Computed values

At the r²SCAN+rVV10 level, a Ta atom (in Cl4Ta; bonded to 4 Cl, and to 4 W of the surface) of reacted TaCl5 (split into Cl4Ta (on W) and Cl (on W)) on bare W(110) (coverage 0.88 per nm²) (remark: other products may be lower) shows a distance from Ta to its nearest bonded Cl neighbour of 2.30 angstrom, a longest Ta-Cl bond distance of 2.46 angstrom, a shortest Ta–W_surf bond distance of 2.64 angstrom, a longest adsorbate–surface Ta–W bond of 3.12 angstrom and a height h above the top non-H atom of the adsorbate-free slab of 2.3 angstrom.